First-principles data

Calculations on RbZn4P3 in P4/mmm with strained cells' levels (r²SCAN, without spin-orbit coupling) yield a conduction-band deformation potential of 6.1 eV.